DFT results

the gas-phase dissociative ionization e⁻ + Re(NH2) → Re + NH2⁺ + 2 e⁻ was studied in B2GP-PLYP-D3(BJ)//ωB97X-D3(BJ) (remark: not checked against measurements), where its minimum energy thermochemically required for the reaction at 0 K equals 13.74 eV.
cyclo[C(CHCH)CHCHCHCH]* + O* → cyclo[C(CHCH)CCHCHCH]* + OH* on Ir(211) was studied in r²SCAN+rVV10//rev-vdW-DF2 (remark: not checked against measurements), where its energy change of the surface reaction, each species adsorbed on its own equals -0.14 eV.
A Zn$_\text{Si}$ center in Si (neutral charge state, spin moment 2 μ$_{B}$, defect density 1×10²⁰ cm⁻³, within the RTA at 300 K) was studied in r²SCAN + T-matrix and Boltzmann transport (remark: this method missed its lab check; leaves out scattering by the defect's spin or reorientation; rough, as its electronic state depends on the k-points; sensitive to a small gap between the defect's levels), where its 50% accumulation frequency of the lattice thermal conductivity equals 1.5 THz and its Λ$_{ph}$ at 50% cumulative κ$_{ph}$ equals 1700 nm.
the gas-phase dissociation SiMe3(NEt2)⁺ → SiMe2(NEt2) + CH3⁺ was studied in ωB97M-V//ωB97X-D3(BJ) (remark: not checked against measurements), where its dissociation energy D_0 equals 6.30 eV.
The etch reaction LiF(s) + HCl(g) → LiCl(g) + HF(g) of bulk solid LiF (Fm-3m) was studied in HSE06-D3(BJ)//r²SCAN+rVV10 (remark: only r2SCAN+rVV10 has a lab check's verdict), where its overall reaction energy per atom removed equals 2.70 eV.
Cu at the (10-11)[1-210] symmetric tilt grain boundary in hcp Ru (most stable site, one solute atom per 0.66 nm²) was studied in r2SCAN, where its distance between the copper solute and its closest ruthenium neighbor equals 2.54 Å, its q$_{Bader}$ of the Cu solute equals 0.03 e and its V$_{Vor}$(Cu solute) equals 13.0 Å3.
Within ωB97M-V/SMD//B3LYP-D4, the oxidation of the Si–Si bond in the silicon cluster model Si(SiH$_{3}$)F$_{2}$–SiH$_{3}$ by aqueous peracetic acid (3 extra explicit H2O, [etchant] = 1 M, multistep oxidation pathway) (remark: this method missed its lab check) is found to have a Gibbs free energy of the reactant complex relative to the separated reactants at 25 °C of 23.2 kJ mol⁻¹, a Gibbs energy of activation for TS1 measured from the separated reactants (Si-O formation and H transfer, 25 °C) of 35.6 kJ mol⁻¹, a Gibbs free energy change for forming the intermediate adduct from the separated reactants at 25 °C of 28.5 kJ mol⁻¹, a Gibbs free energy of TS2 (Si–O bond formation, Si–Si and O–O bond cleavage) relative to the separated reactants at 25 °C of 58.2 kJ mol⁻¹ and a relative free energy of the product complex (PC) at 25 °C, with the sum of the isolated reactants set to zero of -535.2 kJ mol⁻¹.
Within transition-state theory on optB88-vdW//r²SCAN+rVV10, the reaction HfCp(NMe2)3 → C11H22HfN3* + H* (by C-H scission; HfCp(NMe2)3 = (cyclopentadienyl)tris(dimethylamido)hafnium) at a full inhibitor layer of N,N-dimethylaniline (bound by PhNMe2 → C8H10N* + ½ H2; 2.0 per nm²), less one molecule per cell, on bare W(110) surface (surface cell area 1.48 nm², p = 10 Pa) (remark: not checked against measurements; assumes that the H is carried off; with estimated vibrations) is found to have a lg(r$_{net}$ / s⁻¹) per site, competing pathways excluded, T = 150 °C of 4.1, a lg(r$_{net}$ / s⁻¹) per site, competing pathways excluded, T = 250 °C of 4.1 and a lg(r$_{net}$ / s⁻¹) per site, competing pathways excluded, T = 350 °C of 3.9.
an M-phase (P21/c) HfO$_{2}$ (111) film with 5 layers of metal ions and vacuum on both sides (H$_{2}$O adsorbed on both faces, 1 per 49 Å² on each) was studied in r²SCAN+rVV10 (remark: not checked against measurements), where its expansion (+) or contraction (−) of the 1–2 cation layer spacing relative to bulk (numbering starts at the outermost layer, both faces averaged) equals 0.2 % and its expansion (+) or contraction (−) of the 2–3 cation layer spacing relative to bulk (numbering starts at the outermost layer, both faces averaged) equals 0.3 %.
H2 adsorbed on θ-TaN(0001), with a full layer of NH in the places of the next N (0.89 nm² supercell) was studied in transition-state theory on rev-vdW-DF2//r²SCAN+rVV10 (remark: not checked against measurements; its electronic state is in doubt), where its 350 °C rate constant for desorption as the intact molecule, as log10(k/s⁻¹) equals 13.0 and its 450 °C rate constant for desorption as the intact molecule, as log10(k/s⁻¹) equals 12.9.
The reaction Si-CH3 + HF → Si-F + CH4 of one molecule with one Si-CH3 bond in methyl-terminated OSG (SiCOH) with Me/Si = 1.0 (Si$_{22}$C$_{22}$O$_{33}$H$_{66}$ cell) (scissile bond of 1.85 Å chosen to give a low-energy transition structure, attacked Si center bearing 2 O and 2 C, departing C bearing 3 H and 1 Si, angled 111°, 111° and 113° from that bond) was studied in r²SCAN+rVV10 (remark: not checked against measurements; the glass is a bond-switching model), where its insertion energy of the intact molecule from the gas phase to a site beside the bond in the empty glass equals -0.52 eV.
Within r2SCAN, an O atom (bonded to 1 In and 2 Ga; 3.26 Å from the defect) at interstitial H (charge +1; as a hydroxyl; nearest metals In at 2.6 Å, Ga at 2.7 Å, Zn at 2.7 Å, Zn at 2.8 Å and Ga at 3.0 Å) in glassy InGaZnO$_{4}$ (remark: not checked against measurements; a learned potential made the glass; without the cell's charged background, about 0.2 eV higher per unit of positive charge; with the core hole its sign may differ) is found to have an initial-state O 1s core-level binding energy shift relative to the O average in the defect-free film of 0.59 eV and an initial-state contribution to the O 1s binding energy shift, referenced to the same atom with no defect present of 0.16 eV.
Within ωB97X-D3(BJ), gaseous FNO2⁺ (doublet, in loosely held pieces, cation of: nitryl fluoride) is found to have a Hirshfeld partial charge on nitrogen of 0.51 e, a Hirshfeld charge on each O atom of 0.22 e, a Hirshfeld partial charge on fluorine of 0.04 e, a Hirshfeld spin population on the N atom of 0.00, a Hirshfeld spin population on each O atom of 0.00 and a Hirshfeld spin population on the F atom of 1.00.
Within r²SCAN+rVV10, the band of the skeletal bend at CH bonded to two C (mixed with the skeletal bend at C bonded to two C and N; the 3rd highest in wavenumber of 5 such; one mode per cell) at the reacting site after the step aniline → NHPh* + H* (aniline dissociates at a bond to H) on bare Cu(111) surface (cell area 0.9 nm²) (remark: the product may have lower forms) is found to have an assigned motion's contribution to the vibrational band of 36 %.
A surface N atom (bonded to H and Si, and to Mo of the adsorbate; donating an H bond to N; level with the adsorbate-free surface's top heavy atom) beside the adsorbed product of the step N-H* + Mo(NtBu)2(NMe2)2 → N-Mo(NtBu)2(NMe2)* + HNMe2 on β-Si3N4(0001) with 6.0 NH2 and 6.0 NH per nm² (coverage 0.67 per nm²) was studied in r²SCAN+rVV10 (remark: the product may have lower forms), where its d_N-H equals 1.02 Å, its d_N-Si equals 1.73 Å, its nitrogen–molybdenum bond distance to the adsorbate equals 1.97 Å and its H···acceptor distance of the hydrogen bond donated to N equals 2.08 Å.
Within ωB97X-D3(BJ), the entrance-channel complex of the gas-phase RhCl(PF3)2 + Si2H6 → Rh(SiH3)2Cl(PF3)2 oxidative addition (spin singlet) is found to have a S$_{rel}$ (298 K, 1 bar, separated reactants as zero) of -164.7 J/(mol K), a Rh–H bond length (additional bond between the reactants) of 1.74 Å, a MBO(Rh–H) for the additional bond between reactants 1 and 2 of 0.36 and a sum of Hirshfeld charges on the atoms of the first reactant of -0.03 e.
Na diffusing by the vacancy mechanism in HfN (Fm$\bar{3}$m) (substituting for Hf, as a complex with a vacant Hf site) was studied in r2SCAN (remark: not checked against measurements; activation energies built on it missed their lab check), where its barrier to long-range 3D migration equals 4.16 eV and its maximum saddle-point energy of the dopant-moving jumps, with the lowest dopant–vacancy pair as zero equals 2.58 eV.
C on Si's site near the interface of nitrided SiO2 on 4H-SiC(11-20) (0.9 Å into the 4H-SiC from interface 2, at a site bonded to 1 C + 2 N + 1 O) was studied in TASK (remark: one site in one model; one charge is only metastable; the same calculation in HSE06 missed its lab check), where its +1/0 trap level above the valence band edge of 4H-SiC equals -0.16 eV, its 0/-1 trap level above the valence band edge of 4H-SiC equals 3.11 eV and its -1/-2 trap level above the valence band edge of 4H-SiC equals 3.60 eV.
Within ωB97M-V//PBE0-D3(BJ), the gas-phase reaction Ir(iPr-amd)(cod) + NH3 → Ir(NH2)(cod) + HiPr-amd (cod: 1,5-cyclooctadiene, iPr-amd: N,N'-diisopropylacetamidinato) (remark: not checked against measurements; a species has a lower, rearranged form) is found to have an enthalpy change of the reaction at 298 K of 159.6 kJ mol⁻¹, a ΔG$_{r}$ at 298 K and 1 bar of 138 kJ mol⁻¹, a ΔG$_{r}$ at 500 K and 1 bar of 123 kJ mol⁻¹ and a ΔG$_{r}$ at 700 K and 1 bar of 107 kJ mol⁻¹.
AlH2(acac) adsorbed on Al-terminated θ-CuAl2(001) (acac: acetylacetonate) was studied in detailed balance with unit sticking on optB88-vdW//rev-vdW-DF2 (remark: the same calculation in rev-vdW-DF2 missed its lab check on binding energies; the surface itself rearranges), where its desorption rate constant at 200 °C, log10(k/s⁻¹) equals -5.5, its desorption rate constant at 300 °C, log10(k/s⁻¹) equals -1.1 and its desorption rate constant at 400 °C, log10(k/s⁻¹) equals 2.0.
Within r²SCAN+rVV10, SiH2(NEt2)2 adsorbed on amorphous SiO2 with 4.1 OH per nm² (undissociated, 0.69 molecules/nm²) (remark: one small patch, and a learned potential made the glass; the surface is metastable, as it has a lower form) is found to have a minimum H-bond length, surface O-H···N (H···acceptor distance) of 1.80 Å, a largest change in silicon-nitrogen bond length on adsorption of 0.028 Å, a largest change in carbon-nitrogen bond length on adsorption of 0.020 Å and a largest change in silicon-hydrogen bond length on adsorption of -0.018 Å.
Within rev-vdW-DF2, NbP$_{2}$ (C2/m) (remark: not checked against measurements) is found to have a ΔG$_{f}$(200 °C) in the harmonic approximation, relative to solid Nb and black P of -0.712 eV/atom, a ΔG$_{f}$(300 °C) in the harmonic approximation, relative to solid Nb and black P of -0.705 eV/atom and a ΔG$_{f}$(400 °C) in the harmonic approximation, relative to solid Nb and black P of -0.698 eV/atom.
The Ga$_\text{Al}$-V$_\text{N}$ complex in AlN (most stable configuration of each charge state) was studied in HSE06 (remark: not checked against measurements), where its lowest principal value of the defect elastic dipole, q = +1, Fermi energy at the valence-band maximum (expansion positive) equals -3.8 eV, its P$_{2}$ (principal elastic dipole components ordered P$_{1}$ ≤ P$_{2}$ ≤ P$_{3}$, positive = expansive), q = +1, E$_{F}$ = E$_{VBM}$ equals -1.9 eV and its largest principal value of the elastic dipole tensor in charge state +1 with the Fermi level at the VBM (positive for lattice expansion) equals 7.6 eV.
Within r²SCAN+rVV10, one N2 molecule in Ta$_{2}$O$_{5}$ with an amorphous structure (static geometry at the minimum-energy site of one simulation cell, centre 2.29 Å from the closest atom of the guest-free glass, closest contact N···O = 2.47 Å) (remark: a learned potential made the glass) is found to have a maximum guest harmonic frequency in the frozen-host approximation of 2500 1/cm, a 2nd highest harmonic normal-mode frequency of the gas species with the glass network fixed of 260 1/cm, a 3rd highest guest harmonic frequency in the frozen-host approximation of 240 1/cm, a harmonic vibrational frequency of the guest's 4th highest mode with the glass atoms frozen of 220 1/cm, a harmonic vibrational frequency of the guest's 5th highest mode with the glass atoms frozen of 200 1/cm and a harmonic vibrational frequency of the guest's 6th highest mode with the glass atoms frozen of 130 1/cm.
Within r2SCAN, an O vacancy near the interface of HfO$_{2}$/SiO$_{2}$ on Si(110) (0.6 Å into the amorphous SiO2 from interface 2, the first interface of SiO2 with HfO2, at a site bonded to 2 Hf + 1 Si, Fermi level at the VBM of Si, against O2 molecules) (remark: one site in one model; not checked against measurements) is found to have a ΔH$_{f}$ (q = 0) of 6.05 eV.
Within LAK on r²SCAN geometries, heavily doped GaAs (F-43m) with 1.56% substitution of As by C ([C] = 3.4×10²⁰ cm⁻³) (periodic charge-neutral doping, pristine r2SCAN lattice constants, SOC not included) (remark: not checked against measurements) is found to have an E$_{F}$ depth below E$_{V}$ (undoped host in the RBA, same hole density p) of 0.141 eV and a DOS at the Fermi level in the rigid-band approximation (undoped host, same hole density) of 3.7e+21 per eV per cm³.
Within r2SCAN, Au$_\text{i}$ migration in TiAlN$_{2}$ (I4$_{1}$/amd) (alloy with an ordered atomic arrangement) is found to have a net Bader charge of the Au atom in the transition state of -0.17 e, a μ(Au) at the transition state of 0.0 μ_B, a relaxation volume at the saddle point of 31.3 Å3, a minimum Au-N distance at the transition state of 1.89 Å, a minimum Au-Al distance at the transition state of 2.13 Å and a minimum Au-Ti distance at the transition state of 2.25 Å.
Within r2SCAN, a free-standing (001) nanofilm (thickness 0.64 nm) of TiSi$_{2}$ (Fddd) (cell axes a, b, c in order of increasing length, atomic layers: 3, adsorbate: ordered atomic H on the top side, areal density: 5.1 atoms/nm²) is found to have a density of states at the Fermi energy per conductor atom of 0.501 states/(eV atom).
Within transition-state theory on optB88-vdW//r²SCAN+rVV10 (no better than guessing on published processes), the initial uptake of Mo(CO)6 after the inhibitor hexafluoroacetylacetone (enol) (100 Pa; a full layer wherever it stays) on bare W(110) versus amorphous Si3N4 with 4.3 NH2 and 4.3 NH per nm² (precursor at 10 Pa) (remark: r2SCAN+rVV10 missed its lab check on sticking probabilities; first steps on ideal surfaces, not a film's selectivity; one patch of a glass that a learned potential made; the limits are for a further step that takes 1 s or no time; the slab has a lower form; this approach missed its lab check on selectivity; uptake on W(110) is rough) is found to have a lower limit of log10 of the uptake-rate ratio W(110)/Si$_{3}$N$_{4}$ at 150 °C of 7.2, a lower limit of log10 of the uptake-rate ratio W(110)/Si$_{3}$N$_{4}$ at 250 °C of 5.4, a lower limit of log10 of the uptake-rate ratio W(110)/Si$_{3}$N$_{4}$ at 350 °C of 4.3, an upper limit of the log10 uptake-rate ratio W(110)/Si$_{3}$N$_{4}$ at 150 °C of 9.6, an upper limit of the log10 uptake-rate ratio W(110)/Si$_{3}$N$_{4}$ at 250 °C of 7.4 and an upper limit of the log10 uptake-rate ratio W(110)/Si$_{3}$N$_{4}$ at 350 °C of 5.9.
the gas-phase reaction GaH2(NEt2) → GaH + HNEt2 was studied in transition-state theory on ωB97M(2)//PBE0-D3(BJ) (remark: not checked against measurements), where its log10 of the high-pressure-limit rate constant in s⁻¹ at 200 °C equals -14.3, its log10 of the high-pressure-limit rate constant in s⁻¹ at 300 °C equals -9.4 and its log10 of the high-pressure-limit rate constant in s⁻¹ at 400 °C equals -6.0.
Within LDA, monoclinic (P21/c) Hf0.75Zr0.25O2 with uncompensated vacancies on 3.12% of the O sites (stress-free, one quasi-random Hf24Zr8O62 cell) (remark: not checked against measurements) is found to have a pseudocubic lattice parameter, shortest axis of 5.048 Å, a b$_{pc}$ (a$_{pc}$ ≤ b$_{pc}$ ≤ c$_{pc}$) of 5.156 Å and a length of the longest pseudocubic cell edge of 5.198 Å.
gaseous IrCp(CO)⁺ (doublet, cation of: carbonyl(cyclopentadienyl)iridium) was studied in ωB97X-D3(BJ), where its zero-point energy E$_{ZP}$ equals 2.541 eV.